Calculated properties

Crystal	Space group	System	Functional	Remark	Result
amorphous InGaZnO_x (In/Ga/Zn molar ratio 2/3/1)	-	O atom (bonded to 1 In and 2 Ga at 1.86 to 2.08 Å), defect-free, quenched sample 3	r2SCAN with semicore states	such values missed their lab check; a learned potential made the glass	¹⁷O quadrupolar coupling constant C_Q 4.31 MHz
CCHCHCHCO* dissociation to CCHCHCHC* + O* at the (111) surface of platinum	-	-	harmonic transition-state theory on r2SCAN+rVV10//rev-vdW-DF2	the same calculation in rev-vdW-DF2 missed its lab check on barriers	log10 of the forward rate constant in s⁻¹ at 200 °C -11.8; log10 of the forward rate constant in s⁻¹ at 300 °C -7.4; log10 of the forward rate constant in s⁻¹ at 400 °C -4.3; log10 of the reverse reaction rate per site in s⁻¹ at unit coverages and 300 °C -3.3
Na on Nb's site in amorphous NbN	-	mean over sites	PBEsol on r2SCAN geometries	not checked against measurements; a learned potential made the glass	substitutional defect formation energy (bulk Na and bulk Nb reservoirs) 1.89 eV
product complex in the MoF₄ + SiCl₃F abstraction channel of the gas-phase MoF₅ + SiCl₃ reaction	-	triplet	ωB97X-D3(BJ)	-	ΔS with respect to the free reactants at 298 K and 1 bar -158.1 J/(mol K); Hirshfeld group charge Q of the atoms originating from the first reactant -0.28 e; sum of atomic spin populations over the first reactant 1.99
Mo_5 on clean IrO₂(110)	-	lowest form found, unreacted with the surface	DFT-PBEsol	the same calculation in r2SCAN+rVV10 missed its lab check; may include a change of the surface itself; rests on an intact structure that is metastable against reacting with the surface; the thin slab distorts	−E_form per atom of the adsorbed cluster, relative to isolated adatoms (positive = stable) 0.59 eV; dissociation energy for loss of one atom as an isolated adatom 0.54 eV
reaction Me-amd* → CH3NC(CH3)NCH2* + H* on Ru(10-15) precovered with 23.6 B per nm²	-	1.35 nm² cell, Me-amd: N,N'-dimethylacetamidinate	r2SCAN+rVV10//rev-vdW-DF2	the same calculation in rev-vdW-DF2 missed its lab check on clean surfaces' barriers; the surface itself rearranges; the barrier may be far too high, as the path may not begin at the reactant's lowest pose; the search may have missed a lower arrangement of the layer; the barrier may be too low, as DFT didn't follow the whole path	reverse barrier height, Eb,rev, from products at infinite separation on the surface 2.11 eV
the gas-phase ligand exchange TaH2Br3 + SiH4 → TaH3Br2 + SiH3Br	-	-	transition-state theory with Eckart tunneling on CCSD(T)//ωB97X-D3(BJ)	not checked against measurements; its basis overbinds saddles with such heavy atoms, so the barrier is probably too low	log10 rate constant (cm3 molecule-1 s-1, 100 °C, high-P limit) -24.5; log10 rate constant (cm3 molecule-1 s-1, 200 °C, high-P limit) -22.1; log10 rate constant (cm3 molecule-1 s-1, 300 °C, high-P limit) -20.6; log10 rate constant (cm3 molecule-1 s-1, 400 °C, high-P limit) -19.4
O₂ on Cl-precovered Ir(111) (7.8 Cl/nm²)	-	1.03 nm² cell	rev-vdW-DF2	the layer rearranges into a higher form than its reference, and a lower one may exist; the search may have missed a lower arrangement of the layer	shortest O–Ir bond length between adsorbate and surface 1.97 Å; intra-adsorbate O–O bond length 1.41 Å
WS₂	-	struck S lattice atom, 2H polytype, bonded to 3 W, 150-atom cell at 0 K, at r2SCAN+rVV10's lattice, kicked along [-1 0.24 0.76 0.03], 38° from pointing at a bonded neighbour, on a line that passes 0.9 Å from the S atom 3.0 Å ahead	r2SCAN molecular dynamics	-	highest kinetic energy reached by any atom except the primary knock-on atom after a recoil of 20.6 eV 2.7 eV
fluorinated bixbyite-type Y₂O₃(111) with 3.1 F atoms/nm² in bridge sites	-	surface Y atom (bonded to 5 O, and to O of the adsorbate; 1.4 Å below the adsorbate-free surface's top heavy atom; one of 3 alike) beside reacted acetic acid (split into C2H3O2 (on Y) and H (on O)), coverage 0.52 per nm²	PBEsol ΔSCF on r2SCAN+rVV10 geometries	its lab check passed, but had no case like this; other products may be lower; less sure for a transition metal in a compound	Y 3d5/2 CLS relative to the substrate component 0.49 eV
gas-phase reaction MoOCl₄ + CH₃C(O)OH → MoO(CH₃C(O)O)Cl₃ + HCl	-	-	ωB97M-V//ωB97X-D3(BJ)	-	Eckart tunnelling correction κ for the highest-energy TS at 100 °C 1; Eckart tunnelling correction κ for the highest-energy TS at 200 °C 1; Eckart tunnelling correction κ for the highest-energy TS at 300 °C 1; Eckart tunnelling correction κ for the highest-energy TS at 400 °C 1
one H atom on free-standing single-layer 1H-WSe₂ with an opposite-face Se divacancy of minimal separation	-	-	rev-vdW-DF2 on r2SCAN+rVV10 geometries	barely checked against measurements	binding energy at the most stable site (relative to the free atom, positive if bound) 2.51 eV; E_ads(½ H₂) at the deepest site -0.09 eV
zinc-blende GeSi	-	substitutional Sr impurity at the Si site, ordered model, neutral, Sr relaxed off the site, like an interstitial beside a vacancy	DFT-HSE06	rough, as its electronic state depends on the k-points; rough, as an atom is too loosely held to be harmonic	spring constant for stretching between strontium and each of the 2 closest germanium atoms adjacent to it or to its initial position 4.4 eV/Å²; Sr–Ge stretching force constant for the 3rd to 4th nearest Ge among the neighbors of Sr and of its initial site 3.9 eV/Å²
m-HfO₂(001)/a-SiO₂ heterostructure	-	O atom (bonded to 1 H at 0.97 Å and 2 Hf at 2.00 to 2.30 Å; bonded to the added H; 0.2 Å into the monoclinic HfO2 from the interface) at interstitial H (charge +1; 0.5 Å into the amorphous SiO2 from the interface) in a stack	HSE06 ΔSCF	atoms' shifts narrowly missed their lab check; one small model of the interface	O 1s core-level shift relative to the same atom in the defect-free structure 2.93 eV
trigonal NbLiO₃	-	Cl at an interstitial site, with the pure elements as reservoirs	DFT-HSE06	a lower state may be missing; the guest may have taken a host atom's site; not checked against measurements	defect formation energy at mid-gap 3.84 eV; energetically most favorable charge state, Fermi level halfway between VBM and CBM 1 e; defect formation energy at the valence band maximum (q = +3) -2.79 eV; defect formation energy at the valence band maximum (q = +1) 1.27 eV
sublimation Ce2(OtBu)8(s) → Ce2(OtBu)8(g)	-	molecular crystal, space group P21/c, 2 formula units per primitive cell	rev-vdW-DF2	this method missed its lab check on differences between like compounds	zero-point energy change on sublimation -2.1 kJ mol⁻¹
A-type La₂O₃	-	native O interstitial next to a substitutional Si impurity at the La site, charge +2, spin 1/2, about Cs symmetry, nucleus: La with 8 O at 2.31 to 3.20 Å, 2.59 Å from the atom with the most spin, mean of 2 alike	DFT-HSE06	the isotropic part lacks core polarization	lanthanum-139 principal hyperfine constant closest to zero 0.27 MHz; intermediate-magnitude principal value of the HFC tensor A(¹³⁹La) -8.11 MHz; eigenvalue of the ¹³⁹La hyperfine interaction tensor with the largest absolute value -8.62 MHz
a-Ga-Zn-O (cation ratio Ga:Zn = 1:1)	-	Ga atom (bonded to 4 O; 2.06 Å from the defect) at an O vacancy (charge +2; the missing O was bonded to 2 Ga and 1 Zn; nearest metals Zn at 1.5 Å, Ga at 2.1 Å, Ga at 2.9 Å, Zn at 3.1 Å and Ga at 3.3 Å)	LAK on r2SCAN geometries	such values missed their lab check; a learned potential made the glass; includes a lasting rearrangement of the glass	nuclear quadrupole coupling constant C_Q of ⁷¹Ga 15.0 MHz
MgO	Fm-3m	Li on Mg's site next to Na on Mg's site, charge 0, spin 1, about C2v symmetry, nucleus: O with 5 Mg at 2.07 to 2.13 Å and 1 Li at 2.11 Å, 3.02 Å from the atom with the most spin, mean of 2 alike	DFT-HSE06	HSE06, which gave the structure, may spread the hole too far	¹⁷O isotropic hyperfine coupling constant -4.91 MHz; ¹⁷O dipolar hyperfine coupling T (A∥ = a_iso + 2T) -5.80 MHz; eQV_zz/h at the ¹⁷O nucleus -1.39 MHz; EFG asymmetry (Vxx − Vyy)/Vzz 0.27; Voronoi atomic spin population ρ 0.083 electrons; PAW-sphere s spin population of the atom 0.002 electrons
wurtzite AlN	P63mc	interstitial O, neutral	PBEsol (partly with r2SCAN force constants) + T-matrix	not checked against measurements	lowest resonance frequency in phonon scattering from the phase shifts, including broad resonances 4.7 THz
h-BN	P63/mmc	C on B's site next to Mg on B's site, at the measured lattice, charge +1, spin 1/2, about C1 symmetry, nucleus: B with 3 N at 1.43 to 1.46 Å, 1.43 Å from the atom with the most spin	DFT-HSE06	in a test radical the isotropic part was over 25% off the all-electron value	a_iso(¹¹B) -8.87 MHz; b(¹¹B) (A∥ = a + 2b) 5.24 MHz
cyclo[CCHCHCHCHCHCHCH] adsorbed on Al/Cu-terminated η2-CuAl(001) (axes b < c < a)	-	-	optB88-vdW//rev-vdW-DF2	the same calculation in rev-vdW-DF2 missed its lab check	reaction energy of formation from gaseous CH₄ and gaseous H₂ 8.71 eV
gas-phase ligand exchange Al(CH3)2Cl + Al(N(CH3)2)3 → Al(N(CH3)2)(CH3)Cl + Al(N(CH3)2)2(CH3)	-	-	PBE0-D3(BJ)//ωB97X-D3(BJ)	not checked against measurements	heat of reaction ΔH at 298 K -12.5 kJ mol⁻¹
Al(CH3CH(CH2)CH3)(dmap) adsorbed on Al-terminated NiAl(100)	-	dmap: 1-dimethylamino-2-propoxide	rev-vdW-DF2	-	sum of net atomic Bader charges over the adsorbate -0.72 e; adsorption-induced work function change at a coverage of one adsorbate per 1.49 nm² -0.79 eV; highest-frequency harmonic mode of the adsorbate 3022 1/cm
first saddle point along the path for aqueous-phase Si–N cleavage by H₂PO₄⁻ in a Si(NHSiH₃)(OH)₂–NHSiH₃ cluster representing silicon nitride	-	3 further explicit waters, etchant at 1 mol/L, associative path; at this point: Si-O forms	B3LYP-D4/C-PCM	-	internuclear distance of the scissile Si–N bond to the leaving group 1.843 Å; magnitude of the imaginary frequency ν‡ 83 1/cm; silicon–oxygen separation along the forming bond 2.434 Å; attack angle relative to the bond to the leaving group 77 deg
low-k organosilicate glass (SiCOH) with a 1:1 CH3:Si ratio (Si₂₂C₂₂O₃₃H₆₆ supercell)	-	reaction Si-CH3 + CH3OH → Si-OCH3 + CH4 of one molecule with one Si-CH3 bond, at one 1.84 Å bond picked as typical, with the attacked Si bonded to 3 O and 1 C, and the leaving C to 3 H and 1 Si at angles of 110°, 111° and 113° to the bond	r2SCAN on r2SCAN+rVV10 geometries	barely checked against measurements; the glass is a bond-switching model; probably about 0.2 eV too low, to judge by coupled cluster on molecules	TS energy (relative to the isolated molecule and bare glass) 2.25 eV; energy barrier relative to the most stable pre-reaction complex at the bond 2.16 eV
gaseous SnCl3(OSiH3)	-	name: trichloro(siloxo)tin	G0W0@ωB97X-D3(BJ)//ωB97X-D3(BJ)	-	EB of occupied level 1 (numbered from the HOMO, degenerate levels grouped) 11.8 eV
amorphous Ga-Zn oxide (Ga:Zn = 1:2)	-	O atom (bonded to 1 Ga and 2 Zn at 1.81 to 1.92 Å), defect-free, quenched sample 7	LAK on r2SCAN geometries	such values missed their lab check; a learned potential made the glass	¹⁷O quadrupolar coupling constant C_Q 4.06 MHz
4H-SiC	-	Mo at an interstitial site, 4H polytype, charge +1, spin 1/2, about C3v symmetry, nucleus: Si with 4 C at 1.78 to 2.06 Å and 1 Mo at 2.19 Å, 2.19 Å from the atom with the most spin, mean of 3 alike	DFT-HSE06	the isotropic part lacks core polarization	isotropic HFCC of ²⁹Si 14.4 MHz; anisotropic ²⁹Si hyperfine constant b (A∥ = a + 2b) -1.40 MHz
atomic Cl adsorbed on Al-terminated D023-ZrAl3(110)	-	-	detailed balance with unit sticking on RPBE//rev-vdW-DF2	the same calculation in rev-vdW-DF2 missed its lab check on binding energies	log10 of the thermal desorption rate constant k_des in s⁻¹ at 200 °C -25.0; log10 of the thermal desorption rate constant k_des in s⁻¹ at 300 °C -18.2; log10 of the thermal desorption rate constant k_des in s⁻¹ at 400 °C -13.4
a-In-Zn-O (cation ratio In:Zn = 5:1)	-	O atom (neighbours In at 2.12 Å (which has 5 O), In at 2.23 Å (6 O), In at 2.40 Å (6 O), In at 2.43 Å (6 O); 1.73 Å from the defect) at an O vacancy with one H 4.1 Å away (charge +1; as H on metal; the missing O was bonded to 4 In; the metals nearest to the vacant site are In at 2.2 Å, In at 2.3 Å, In at 2.5 Å, In at 2.7 Å and Zn at 2.9 Å)	LAK on r2SCAN geometries	such values missed their lab check; a learned potential made the glass; the sign means little, as η is near 1	¹⁷O quadrupolar coupling constant C_Q 1.34 MHz; electric-field-gradient (EFG) asymmetry η 0.63
Ta₂C	No. 164	vacancy-mediated Zn diffusion, on Ta's site, paired with a vacancy of Ta	DFT-r2SCAN	-	local magnetic moment on Zn in the transition state 0 μ_B; transition-state relaxation volume -4.5 Å3; shortest Zn–C separation in the transition-state geometry 2.19 Å; shortest Zn–Ta separation in the transition-state geometry 2.76 Å